a collision-limit estimate on CCSD(T)//PBE0-D3(BJ) gives the gas-phase reaction TeMe(SMe) → TeMe + SMe (remark: not checked against measurements; spin-orbit coupling is treated only roughly) a log10(k∞,max/s⁻¹) at 200 °C of -5.4, a log10(k∞,max/s⁻¹) at 300 °C of -1.4 and a log10(k∞,max/s⁻¹) at 400 °C of 1.3.

r²SCAN+rVV10//rev-vdW-DF2 gives cyclo[CH2CH2CH2CH2CH]* → cyclo[CH2CH2CH2CHCH]* + H* on Al/Ni-terminated NiAl(110) (remark: the same calculation in rev-vdW-DF2 missed its lab check) an energy barrier for the surface reaction from the adsorbed initial state of 0.49 eV.

HSE06 ΔSCF predicts that an Al atom (bonded to 4 O at 1.69 to 1.82 Å; 1.2 Å into the amorphous Al2O3 from the interface) in a stack of amorphous Al2O3 on amorphous Si3N4 (remark: atoms' shifts narrowly missed their lab check; one small model of the interface; the frozen core made Al's shifts 12% off in test molecules) has an Al 2p core-level shift with respect to the mean binding energy in the a-Al2O3 interior of -0.98 eV.

HSE06 + Boltzmann transport with a constant relaxation time gives La2Ni2In (P4/mbm) (r2SCAN structure) (remark: the same calculation in r2SCAN missed its lab check on Hall coefficients for a constant mean free path; the mean Hall coefficient's sign depends on the scattering that is assumed) a 295 K ordinary Hall coeff. (low field, B along a, − for electrons, + for holes) of 1.06 ×10⁻¹⁰ m³/C, a normal Hall coefficient at 295 K in a weak magnetic field parallel to c (negative for n-type conduction) of -0.103 ×10⁻¹⁰ m³/C and an ordinary RH at 295 K (low-field limit, directional average, negative if electron-like) of 0.670 ×10⁻¹⁰ m³/C.